{"formula": "SrH2S2", "sg": "P-3m1", "xc": "r²SCAN+rVV10", "volume [Å³ per atom]": 21.6}
{"formula": "CuAgGaBO4", "sg": "I-4", "xc": "SevenNet-l3i5 (machine-learned potential)", "remark": "without LO-TO splitting", "highest zone-center phonon frequency [cm⁻¹]": 834}
{"formula": "Ti2Se3", "sg": "P21/m", "xc": "MACE-MPA-0 (machine-learned potential)", "lowest optical phonon at the zone centre (negative if imaginary) [cm⁻¹]": 73.90}
{"formula": "Hf2ZrSn2Se10", "sg": "P-3m1", "xc": "vdW-DF-cx", "mean electron effective mass [electron masses]": 0.41}
{"formula": "Ba6Au3Sb2As", "sg": "C2/c", "xc": "DFT-HSE06", "density [g/cm³]": 7.024, "mean distance to the nearest neighbour [Å]": 3.486, "lattice constant a [Å]": 10.01, "lattice constant b [Å]": 17.36, "lattice constant c [Å]": 10.00, "β of the conventional cell [°]": 109.4}
{"formula": "W", "sg": "Pm-3n", "case": "-1.5% uniaxial strain along [110]", "xc": "MS1", "energy relative to the unstrained cell [meV/atom]": 4.035, "uniaxial stress, positive in tension [GPa]": -5.218}
{"formula": "Nb3W5", "sg": "Im-3m", "xc": "DFT-PBEsol", "volume [Å³ per atom]": 16.3}
{"formula": "C6H4F4Br2P2", "sg": "P-1", "xc": "TASK", "computed band gap [eV]": 3.56}